DFT results

1. O adsorbed on monolayer Li on Au(111) under +8% strain: PET-MAD (a learned potential) oxygen adsorption energy (θ = 1/4 ML) -4.39 eV, adsorption energy E_ads of the O added between 1/4 and 1/2 ML -3.53 eV, differential O chemisorption energy (1/2 → 1 ML) -2.23 eV, ν⊥(O) at 1/4 ML 235 cm^-1
2. O/Ni(111) (ε = +2%): HSE06 (VASP) oxygen adsorption energy (θ = 1/4 ML) -2.14 eV, adsorption energy E_ads of the O added between 1/4 and 1/2 ML -0.929 eV, work function change at 1/4 ML 1.32 eV
3. oxygen on W(110) at -4% strain: r²SCAN (our DFT code) oxygen adsorption energy (θ = 1/4 ML) -4.24 eV, adsorption energy E_ads of the O added between 1/4 and 1/2 ML -4.11 eV
4. O* on Pd(111): PET-MAD (a learned potential) oxygen adsorption energy (θ = 1/4 ML) -2.25 eV, adsorption energy E_ads of the O added between 1/4 and 1/2 ML -1.57 eV, differential O chemisorption energy (1/2 → 1 ML) -0.17 eV, ν⊥(O) at 1/4 ML 466 cm^-1
5. O on Be/Cu/Be(0001) (ε = +6.7%): r²SCAN (our DFT code, free layers: 2, layers: 4) oxygen adsorption energy (θ = 1/4 ML) -4.88 eV, adsorption energy E_ads of the O added between 1/4 and 1/2 ML -4.98 eV
6. O/Ir(111) (ε = +5%): r²SCAN (our DFT code, free layers: 2, layers: 4) oxygen adsorption energy (θ = 1/4 ML) -2.47 eV, work function change at 1/4 ML -0.07 eV, ν⊥(O) at 1/4 ML 409 cm^-1
7. O adsorbed on monolayer Pd on Pt(111) under +2% strain: the mean of r²SCAN and BEEF-vdW oxygen adsorption energy (θ = 1/4 ML) -1.35 eV, work function change at 1/4 ML 0.61 eV, swap energy of the two topmost layers of the oxygen-covered surface 0.022 eV/atom
8. O/Be(0001) (ε = -2%): r²SCAN (our DFT code, free layers: 2, k points: 12, layers: 4) oxygen adsorption energy (θ = 1/4 ML) -3.88 eV, adsorption energy E_ads of the O added between 1/4 and 1/2 ML -3.54 eV, differential O chemisorption energy (1/2 → 1 ML) -0.813 eV, work function change at 1/4 ML 0.29 eV
9. O* on Ti(0001): BEEF-vdW (VASP) oxygen adsorption energy (θ = 1/4 ML) -5.74 eV, adsorption energy E_ads of the O added between 1/4 and 1/2 ML -5.46 eV, work function change at 1/4 ML -0.04 eV, ν⊥(O) at 1/4 ML 452 cm^-1
10. oxygen on a monolayer of Pt on Rh on Pt(111) at -4.5% strain: PET-MAD (a learned potential) oxygen adsorption energy (θ = 1/4 ML) -1.68 eV, adsorption energy E_ads of the O added between 1/4 and 1/2 ML -0.883 eV, differential O chemisorption energy (1/2 → 1 ML) 0.482 eV, ν⊥(O) at 1/4 ML 486 cm^-1
11. O/Rh(1 ML)/Ir/Rh(111) system: r²SCAN (VASP, four layers) oxygen adsorption energy (θ = 1/4 ML) -2.11 eV, adsorption energy E_ads of the O added between 1/4 and 1/2 ML -1.68 eV, differential O chemisorption energy (1/2 → 1 ML) -0.713 eV
12. O on Al/Ag/Al(111) (ε = -1.5%): BEEF-vdW (VASP, free layers: 2, k points: 12, layers: 4) oxygen adsorption energy (θ = 1/4 ML) -4.20 eV, adsorption energy E_ads of the O added between 1/4 and 1/2 ML -4.57 eV, differential O chemisorption energy (1/2 → 1 ML) -4.92 eV, work function change at 1/4 ML 0.11 eV, ν⊥(O) at 1/4 ML 385 cm^-1
13. O/Os(0001) (ε = +10%): r²SCAN (our DFT code, free layers: 2, k points: 12, layers: 4) oxygen adsorption energy (θ = 1/4 ML) -3.56 eV, ν⊥(O) at 1/4 ML 360 cm^-1
14. O/Cu(111) (ε = +2.7%): the mean of r²SCAN and BEEF-vdW oxygen adsorption energy (θ = 1/4 ML) -1.67 eV, adsorption energy E_ads of the O added between 1/4 and 1/2 ML -0.455 eV, differential O chemisorption energy (1/2 → 1 ML) 0.951 eV, work function change at 1/4 ML 1.01 eV, ν⊥(O) at 1/4 ML 431 cm^-1, swap energy of the two topmost layers of the oxygen-covered surface 0.00 eV/atom
15. O/Pt(1 ML)/Ag/Pd(111): the mean of r²SCAN and BEEF-vdW oxygen adsorption energy (θ = 1/4 ML) -1.02 eV, adsorption energy E_ads of the O added between 1/4 and 1/2 ML -0.121 eV, differential O chemisorption energy (1/2 → 1 ML) 1.10 eV, work function change at 1/4 ML -0.17 eV, ν⊥(O) at 1/4 ML 459 cm^-1, swap energy of the two topmost layers of the oxygen-covered surface 0.41 eV/atom
16. O adsorbed on monolayer Pt on Ir(111) under +3% strain: PET-MAD (a learned potential) oxygen adsorption energy (θ = 1/4 ML) -1.94 eV, adsorption energy E_ads of the O added between 1/4 and 1/2 ML -1.34 eV, differential O chemisorption energy (1/2 → 1 ML) -0.198 eV, ν⊥(O) at 1/4 ML 435 cm^-1